{"formula": "monoclinic HfO2", "sg": "P21/c", "case": "W on Hf's site, charge 0, spin 1, about C1 symmetry", "xc": "HSE06", "net spin on all the Hf atoms [electrons]": 0.06, "net spin on all the O atoms [electrons]": 0.42, "net spin on all the W atoms [electrons]": 1.52}